DFT results

HfNiP [Pnma], (010) surface, 7.3 Å film | DFT-r2SCAN | mean distance to the nearest neighbour 2.374 Å | distance between the film's outermost nuclei 5.671 Å | shortest distance between two atoms 2.224 Å